Computed values

When an O atom (bonded to 2 In and 1 Ga; 3.07 Å from the defect) at an O vacancy (charge 0; the missing O was bonded to 1 In, 1 Ga and 1 Zn; nearest metals In at 1.6 Å, Ga at 1.7 Å, Zn at 2.2 Å, Zn at 3.0 Å and Ga at 3.6 Å) in InGaZnO4 in the amorphous state is calculated with r²SCAN (remark: such values missed their lab check; a learned potential made the glass), the oxygen-17 quadrupolar coupling C_Q is 4.84 MHz and the quadrupole asymmetry parameter η is 0.34.